r2SCAN meta-GGA predicts that an In atom (bonded to 5 O and 1 H; to 6 O without the defect; 2.15 Å from the defect) at an O vacancy holding two H (charge 0; as two H on metals; the missing O was bonded to 4 In; nearest metals In at 1.9 Å, In at 2.2 Å, In at 2.4 Å, In at 2.4 Å and Ga at 3.4 Å) in amorphous 3:1:2 indium-gallium-zinc oxide (remark: such values missed their lab check, which had only other elements; a learned potential made the glass) has a C_Q (e²qQ/h) of ¹¹⁵In of 216 MHz and a quadrupolar asymmetry of 0.79.
r2SCAN meta-GGA predicts that an O atom (bonded to 2 Ga and 2 Zn; 2.73 Å from the defect) at an O vacancy (charge +2; the missing O was bonded to 2 Ga and 1 Zn; nearest metals Zn at 2.0 Å, Ga at 2.2 Å, Ga at 2.3 Å, Ga at 2.5 Å and Ga at 3.3 Å) in amorphous 2:1:1 indium-gallium-zinc oxide (remark: such values missed their lab check; a learned potential made the glass) has a ¹⁷O quadrupole coupling C_Q (eQV_zz/h) of 3.09 MHz and a quadrupolar asymmetry of 0.44.
r2SCAN+rVV10 gives In_5 cluster on the clean TiN(100) surface (lowest flat-lying form) a minimum In–In distance within the cluster of 3.06 Å, a distance to the nearest surface N atom of 2.36 Å, a sum of the Bader charges of the cluster atoms of 0.14 e, a total Hirshfeld spin moment of the cluster of 0.0 Bohr magnetons and an adhesion energy of the cluster to the support, without cluster relaxation energy (positive = attractive) of 6.20 eV.
LAK on r2SCAN geometries gives an O atom (bonded to 1 In, 1 Ga and 2 Zn; 2.87 Å from the defect) at an O vacancy holding two H (charge +2; as one H on metal and a hydroxyl; the missing O was bonded to 3 In and 1 Zn; nearest metals In at 2.1 Å, In at 2.1 Å, In at 2.6 Å, Zn at 2.7 Å and Ga at 3.2 Å) in melt-quenched amorphous InGaZnO₄ (quench rate 3 K/ps) (remark: such values missed their lab check; a learned potential made the glass) a ¹⁷O quadrupole coupling C_Q (eQV_zz/h) of 2.73 MHz.